Simulation summary

Compound  Space group  Case  Theory  Remark  Result
Sc2TiNbGe2  P-4m2  Y substituting for Sc, 1 in 8  DFT-r2SCAN  -  density of states within about 0.4 eV of the Fermi energy 0.690 states/eV per atom
TiTaW14  Cmmm  neutral W vacancy (site 5 of 6), 32-atom cell  DFT-PBEsol  -  density of states within about 0.4 eV of the Fermi energy 0.551 states/eV per atom
Sr-Mg-In compound Sr₃MgIn₂  #10  -  DFT-r2SCAN  -  density of states within about 0.4 eV of the Fermi energy 0.637 states/eV per atom; shear modulus (VRH average) 17.52 GPa; polycrystalline Young's modulus (Hill) 43.33 GPa; Poisson's ratio from the Hill-averaged bulk and shear moduli 0.237; longitudinal sound velocity vl (polycrystalline) 3.490 km/s; polycrystalline transverse sound velocity 2.050 km/s
zirconium tungsten cobalt silicide (ZrWCoSi₂)  #119  V_Co×, 25 atoms/cell  AM05  -  density of states within about 0.4 eV of the Fermi energy 0.915 states/eV per atom; near-EF spin polarization -13.47 %; total magnetic moment per cell 5.516 Bohr magnetons; maximum atom-resolved spin moment 0.936 Bohr magnetons
Ti-Rh compound Ti₂Rh  #139  Pd_Rh, substituted fraction x = 1/9  DFT-HSE06  -  density of states within about 0.4 eV of the Fermi energy 0.381 states/eV per atom
hafnium zirconium nickel silicide (Hf₂ZrNi₂Si₃)  #12  -  r2SCAN+rVV10  -  density of states within about 0.4 eV of the Fermi energy 0.485 states/eV per atom
Sr-Au-Al compound Sr₂Au₅Al₅  #47  In_Al (next to 3 Al and 5 Au), substituted fraction x = 1/10  r2SCAN-L  -  density of states within about 0.4 eV of the Fermi energy 0.374 states/eV per atom
lanthanum gallium antimonide (La₂GaSb₄)  #115  Bᵢ×, 28 atoms/cell  optB88-vdW  -  density of states within about 0.4 eV of the Fermi energy 0.405 states/eV per atom
1T-PtTe₂  -  Be_Pt, substituted fraction x = 1/9  TASK  -  density of states within about 0.4 eV of the Fermi energy 0.297 states/eV per atom
titanium niobium nitride (Ti₃NbN₄)  #221  vanadium substituting for Nb, substituted fraction x = 1/4  DFT-PBEsol  -  density of states within about 0.4 eV of the Fermi energy 0.460 states/eV per atom
tantalum niobium molybdenum carbide (TaNb₂MoC₂)  #156  -  DFT (LDA)  -  density of states within about 0.4 eV of the Fermi energy 0.396 states/eV per atom
Ti-Cu-Ga compound Ti₆CuGa₂  #189  -  DFT-PBEsol  -  density of states within about 0.4 eV of the Fermi energy 1.149 states/eV per atom; shear modulus (VRH average) 64.44 GPa; polycrystalline Young's modulus (Hill) 166.5 GPa; C11 221.1 GPa; C12 96.25 GPa; C13 94.05 GPa
Y-Au-Cu-Ga compound Y₂AuCu₄Ga₃  #115  -  DFT-HSE06  -  density of states within about 0.4 eV of the Fermi energy 0.429 states/eV per atom
ordered BaGa₀.₅Al₀.₅  #160  Cu_Ga, substituted fraction x = 1/7  HISS  -  density of states within about 0.4 eV of the Fermi energy 0.658 states/eV per atom
cubic Laves phase NbCr₂  -  Hf_Cr, 25% Hf-doped  DFT-PBEsol  -  density of states within about 0.4 eV of the Fermi energy 0.805 states/eV per atom
V-Mo-Fe compound V₅MoFe₂  #139  Co_Fe, 12.5% Co-doped  DFT-PBEsol  -  density of states within about 0.4 eV of the Fermi energy 0.852 states/eV per atom; near-EF spin polarization 2.90 %; total magnetic moment per cell 0.623 Bohr magnetons; maximum atom-resolved spin moment 0.430 Bohr magnetons
TaRu  C2/c  -  DFT-PBEsol  -  density of states within about 0.4 eV of the Fermi energy 0.741 states/eV per atom
D03-ordered Fe₃Al  -  Hf_Al, substituted fraction x = 1/8  DFT-PBEsol  -  density of states within about 0.4 eV of the Fermi energy 1.011 states/eV per atom; near-EF spin polarization -19.15 %; total magnetic moment per cell 45.29 Bohr magnetons; maximum atom-resolved spin moment 2.353 Bohr magnetons
strontium tantalum gallium oxide (Sr₃TaGa₂O₉)  #164  V_Sr× (site 1 of 2), 30 atoms/cell  DFT-PBEsol  -  density of states within about 0.4 eV of the Fermi energy 0.626 states/eV per atom
A15 Mo₃Si  -  Fe_Si, substituted fraction x = 1/8  DFT-PBEsol  -  density of states within about 0.4 eV of the Fermi energy 0.548 states/eV per atom; near-EF spin polarization -11.77 %; total magnetic moment per cell 2.546 Bohr magnetons; maximum atom-resolved spin moment 2.185 Bohr magnetons
yttrium gallium oxide (Y₃GaO)  #63  -  HSEsol+SOC  -  density of states within about 0.4 eV of the Fermi energy 0.546 states/eV per atom
La2Pt3AuAl4  P-4m2  neutral Au vacancy, 40-atom cell  r2SCAN+SOC  -  density of states within about 0.4 eV of the Fermi energy 0.619 states/eV per atom
V-W compound V₅W₄  #139  -  DFT-r2SCAN  -  density of states within about 0.4 eV of the Fermi energy 0.982 states/eV per atom
strontium manganese copper arsenide (Sr₂MnCu₃As₄)  #115  -  DFT-r2SCAN  not the ground state  density of states within about 0.4 eV of the Fermi energy 0.199 states/eV per atom; near-EF spin polarization 15.26 %; maximum atom-resolved spin moment 4.251 Bohr magnetons
erbium gallium oxide (Er₃GaO)  #221  -  DFT-HSE06  -  density of states within about 0.4 eV of the Fermi energy 0.531 states/eV per atom; near-EF spin polarization 0.48 %; maximum atom-resolved spin moment 2.998 Bohr magnetons
Sb₈Te₃  #12  Nᵢ×, 33 atoms/cell  rev-vdW-DF2  -  density of states within about 0.4 eV of the Fermi energy 0.241 states/eV per atom
Co-Pd compound Co₅Pd₃  #139  -  DFT-r2SCAN  -  density of states within about 0.4 eV of the Fermi energy 0.861 states/eV per atom; near-EF spin polarization -69.87 %; maximum atom-resolved spin moment 2.099 Bohr magnetons
Ta  #229  Y_Ta, substituted fraction x = 1/32  DFT-r2SCAN  -  density of states within about 0.4 eV of the Fermi energy 1.260 states/eV per atom
vanadium manganese gallium carbide (VMnGaC)  #164  -  DFT-PBEsol  -  density of states within about 0.4 eV of the Fermi energy 0.589 states/eV per atom; near-EF spin polarization -2.28 %; maximum atom-resolved spin moment 2.035 Bohr magnetons
Ba-Ga-Al-Sn compound Ba₅Ga₂Al₃Sn  #187  V_Sn×, 44 atoms/cell  DFT-HSE06  doubtful  density of states within about 0.4 eV of the Fermi energy 0.271 states/eV per atom
Cs₂OsCl₄Br₂  #139  V_Os×, 36 atoms/cell  DFT-r2SCAN  -  density of states within about 0.4 eV of the Fermi energy 0.631 states/eV per atom; near-EF spin polarization 3.82 %; total magnetic moment per cell 7.997 Bohr magnetons; maximum atom-resolved spin moment 2.094 Bohr magnetons
Mg-Cu-Zn compound MgCu₆Zn₆  #191  -  DFT-HSE06  -  density of states within about 0.4 eV of the Fermi energy 0.226 states/eV per atom